First-principles data

HSE03 gives a neutral As vacancy (next to 4 Al) in GaAl4As5 [Imm2] (30-atom cell) (remark: doubtful) a net spin moment of the cell of 0.500 μB and a largest spin moment on one atom of 0.030 μB.

PBE gives vanadium replacing germanium in SnGeO4 [Cmmm] (substituted fraction x = 1/4) a net spin moment of the cell of 1 μB and a largest spin moment on one atom of 1.106 μB.

PBE predicts that a neutral vacant zinc site (Va_{Zn}) (site 2 of 3) in MgZnO2 [Cm] (cell size N_atoms = 36) has a net spin moment of the cell of 2 μB and a largest spin moment on one atom of 0.279 μB.

WC gives a neutral vacant chlorine site (Va_{Cl}) (site 1 of 3) in Cs6Cl5Br [Cmmm] (cell size N_atoms = 24) (remark: doubtful) a net spin moment of the cell of 0.001 μB and a largest spin moment on one atom of 0.000 μB.

PW91 gives a neutral H vacancy in SrH2 [Fm-3m] (24-atom cell) (remark: doubtful: the moment doesn't fit the electron count, so bands are partly filled on this k-mesh) a net spin moment of the cell of 0.778 μB and a largest spin moment on one atom of 0.016 μB.

LDA gives Fe substituting for Ga in GaAlNP [P3m1] (1 in 9) (remark: doubtful: the moment doesn't fit the electron count, so bands are partly filled on this k-mesh) a net spin moment of the cell of 4.284 μB and a largest spin moment on one atom of 3.208 μB.

LDA predicts that zinc replacing aluminum (Zn_{Al}) in GaAlO3 [R32] (doped with 25% zinc) has a net spin moment of the cell of 1 μB and a largest spin moment on one atom of 0.112 μB.

LDA predicts that boron replacing silicon (B_{Si}) in alpha-quartz SiO2 (substituted fraction x = 1/9) has a net spin moment of the cell of 1 μB and a largest spin moment on one atom of 0.154 μB.

r²SCAN predicts that Bi substituting for Pb (site 2 of 2) in Pb2SnTiO6 [R3m] (1 in 6) (remark: doubtful: the moment doesn't fit the electron count, so bands are partly filled on this k-mesh) has a net spin moment of the cell of 0.686 μB and a largest spin moment on one atom of 0.477 μB.

r²SCAN predicts that a neutral Mn vacancy in MnAl2O4 spinel [Fd-3m] (28-atom cell) has a net spin moment of the cell of 5.015 μB and a largest spin moment on one atom of 3.690 μB.

r²SCAN gives a neutral vacant magnesium site (Va_{Mg}) in orthorhombic MgSiN2 [Pna21] (cell size N_atoms = 32) a net spin moment of the cell of 2 μB and a largest spin moment on one atom of 0.380 μB.

HSEsol gives a neutral vacant phosphorus site (Va_{P}) (site 2 of 5) in Ga3Al3P5As [P1] (cell size N_atoms = 24) (remark: doubtful) a net spin moment of the cell of 0.000 μB and a largest spin moment on one atom of 0.000 μB.

PBE predicts that tin replacing scandium (Sn_{Sc}) in Sc2O3 [R-3c] (doped with 25% tin) (remark: doubtful: the moment doesn't fit the electron count, so bands are partly filled on this k-mesh) has a net spin moment of the cell of 0.683 μB and a largest spin moment on one atom of 0.180 μB.

PBEsol gives a neutral vacant oxygen site (Va_{O}) (site 2 of 6) in Pb3ZrTi2O9 [P4mm] (cell size N_atoms = 30) (remark: doubtful) a net spin moment of the cell of 0.125 μB and a largest spin moment on one atom of 0.062 μB.

PBE gives lithium replacing magnesium (Li_{Mg}) (site 2 of 2) in Mg4GeSiO8 [P3m1] (substituted fraction x = 1/8) (remark: doubtful) a net spin moment of the cell of 1 μB.

PBE+D3(BJ) gives Fe substituting for W (site 2 of 3) in W3MoS8 [Pmm2] (1 in 6) a net spin moment of the cell of 2.003 μB and a largest spin moment on one atom of 1.738 μB.

PBE+D3(BJ) predicts that titanium replacing aluminum (Ti_{Al}) in AlBNP [P-6m2] (+1.5% biaxial strain in the (0001) plane (indexed on the ordered cell), 25% Ti doping) (remark: doubtful) has a net spin moment of the cell of 0.146 μB and a largest spin moment on one atom of 0.013 μB.

PBEsol gives carbon replacing nitrogen (C_{N}) in willemite-II Si3N4 (substituted fraction x = 1/16) a net spin moment of the cell of 1 μB and a largest spin moment on one atom of 0.337 μB.

PBEsol+D3 gives a neutral vacant cesium site (Va_{Cs}) in Cs2HgO2 [I4/mmm] (25-atom simulation cell, -2% equibiaxial strain parallel to (001)) a net spin moment of the cell of 1 μB and a largest spin moment on one atom of 0.109 μB.

LDA predicts that phosphorus replacing sulfur (P_{S}) in In4TeSe2S [P3m1] (substituted fraction x = 1/4) (remark: doubtful: the moment doesn't fit the electron count, so bands are partly filled on this k-mesh) has a net spin moment of the cell of 0.551 μB and a largest spin moment on one atom of 0.100 μB.

HSE06 predicts that sulfur replacing phosphorus (S_{P}) (site 2 of 4) in Al3P2As [Cm] (doped with 12.5% sulfur) (remark: doubtful) has a net spin moment of the cell of 0.000 μB and a largest spin moment on one atom of 0.000 μB.

PBE predicts that germanium replacing phosphorus (Ge_{P}) in AlPO4 [I-4] (substituted fraction x = 1/5) has a net spin moment of the cell of 1 μB and a largest spin moment on one atom of 0.152 μB.

r2SCAN+D3(BJ) gives titanium replacing niobium (Ti_{Nb}) (site 2 of 2) in LaYNb2O8 [C2] (substituted fraction x = 1/4) (remark: doubtful) a net spin moment of the cell of 1 μB and a largest spin moment on one atom of 0.176 μB.

PBE predicts that platinum replacing nickel (Pt_{Ni}) (6-fold site) in C15b HfNi5 (substituted fraction x = 1/20) has a net spin moment of the cell of 1.759 μB and a largest spin moment on one atom of 0.210 μB.

PBE+D3 gives germanium replacing gallium (Ge_{Ga}) in Ag2InGaTe4 [I-4] (substituted fraction x = 1/4) (remark: doubtful) a net spin moment of the cell of 0.461 μB and a largest spin moment on one atom of 0.089 μB.

PBE gives a neutral vacant chlorine site (Va_{Cl}) in hexagonal CsMgCl3 (cell size N_atoms = 30) a net spin moment of the cell of 1 μB and a largest spin moment on one atom of 0.062 μB.

r²SCAN gives neutral hydrogen in an interstitial position (H_{i}) in RuAl2 [I4/mmm] (cell size N_atoms = 27) (remark: doubtful) a net spin moment of the cell of 0.044 μB and a largest spin moment on one atom of 0.018 μB.

WC predicts that lead replacing sodium (Pb_{Na}) in NaIO2F2 [Cmcm] (substituted fraction x = 1/4) (remark: doubtful) has a net spin moment of the cell of 0.333 μB and a largest spin moment on one atom of 0.057 μB.

AM05 predicts that antimony replacing titanium (Sb_{Ti}) in Li4TiO4 [Cmcm] (substituted fraction x = 1/4) has a net spin moment of the cell of 1 μB and a largest spin moment on one atom of 0.252 μB.

mBJ gives tin replacing antimony (Sn_{Sb}) in half-Heusler ZrCoSb [F-43m] (substituted fraction x = 1/8) (remark: doubtful: the moment doesn't fit the electron count, so bands are partly filled on this k-mesh) a net spin moment of the cell of 0.778 μB and a largest spin moment on one atom of 0.121 μB.

PBE0 gives Si substituting for Ga in InGaAlAs3 [P3m1] (1 in 4) (remark: doubtful: a missing or small moment may come from starting with too little spin, or none) a net spin moment of the cell of 0.000 μB and a largest spin moment on one atom of 0.000 μB.

WC gives Cl substituting for Te (site 2 of 2) in K9Te3H2F [P-3m1] (1 in 6) a net spin moment of the cell of 1 μB and a largest spin moment on one atom of 0.196 μB.